DFT results

- monoclinic IrNiCu5 [Cm]: GGA-PBEsol density of states within about 0.4 eV of the Fermi level 0.700 states/eV per atom
- tetragonal HfTiPdCu [P4mm]: PET-OMat-S (machine-learned potential) formation energy -0.4 eV per atom
- orthorhombic ScFe5Ga7 [Imm2], neutral iron on the gallium site (next to 4 Fe, 9 Ga and 1 Sc), 26-atom supercell, referenced to the pure elements: MACE-MPA-0 (machine-learned potential) formation energy 0.7 eV
- monoclinic W7Mo5 [C2/m]: EAM (force field) bulk modulus 291 GPa
- tetragonal BaSnSO2 [P4/mmm]: SevenNet-l3i5 (machine-learned potential) volume 18 Å³ per atom
- monoclinic CaSe2O5(001) slab [C2/c], t_film = 13.4 Å: BEEF-vdW ionization potential 6.8 eV
- orthorhombic Ba5RhAu2(100) slab [Pbam], t_film = 9.0 Å: HSE work function 2.4 eV
- trigonal Ga5AlN5As [P3]: r²SCAN median energy of the optical transitions 6.663 eV